Simulation summary

Task: estimate the r2SCAN result for C4Hf4Nb (I4/m, tetragonal).
Answer: wavelength at the reflectance minimum 700 nm and dip reflectance 45 %

Task: estimate the r2SCAN result for Fe15Si (Pm-3m, cubic).
Answer: wavelength at the reflectance minimum 410 nm and dip reflectance 48 %

Task: estimate the r2SCAN result for TiPd6Al5 (Immm).
Answer: wavelength at the reflectance minimum 400 nm and dip reflectance 30 %

Q: What does r2SCAN+rVV10 give for Br8CeCsK2 (P2/m, monoclinic)?
A: The wavelength at the reflectance minimum is 470 nm and the dip reflectance is 7 %.

Q: What does r2SCAN give for Cd8Ge4Sr3 (I4/mmm, tetragonal)?
A: The wavelength at the reflectance minimum is 390 nm and the dip reflectance is 53 %.

Task: estimate the r2SCAN result for Ti2CrCu (P4/mmm).
Answer: wavelength at the reflectance minimum 500 nm and dip reflectance 48 %

Q: What does r2SCAN give for CrIr2Ru (P4/mmm, tetragonal)?
A: The wavelength at the reflectance minimum is 670 nm and the dip reflectance is 61 %.

Task: estimate the r2SCAN result for Cu2HfZn (Fm-3m, cubic).
Answer: wavelength at the reflectance minimum 490 nm and dip reflectance 30 %

Q: What does r2SCAN give for MgHf3Ir4 (R-3m)?
A: The wavelength at the reflectance minimum is 490 nm and the dip reflectance is 35 %.

Q: What does r2SCAN give for Mg2GaAl (P4/mmm)?
A: The wavelength at the reflectance minimum is 690 nm and the dip reflectance is 67 %.

Q: What does r2SCAN give for AsC2TeTi4 (P-6m2, hexagonal)?
A: The wavelength at the reflectance minimum is 430 nm and the dip reflectance is 39 %.

Q: What does r2SCAN give for YSc2Pd2 (P4/mbm)?
A: The wavelength at the reflectance minimum is 410 nm and the dip reflectance is 35 %.

Q: What does r2SCAN give for Co2TiZn (P4/mmm, tetragonal)?
A: The wavelength at the reflectance minimum is 500 nm and the dip reflectance is 51 %.

Q: What does r2SCAN give for Ba2NiZn4 (I4/mmm, tetragonal)?
A: The wavelength at the reflectance minimum is 560 nm and the dip reflectance is 40 %.

Q: What does r2SCAN give for Ba2NiSi3 (P-62m, hexagonal)?
A: The wavelength at the reflectance minimum is 600 nm and the dip reflectance is 32 %.

Task: estimate the r2SCAN result for AsMgRh (P-62m, hexagonal).
Answer: wavelength at the reflectance minimum 410 nm and dip reflectance 38 %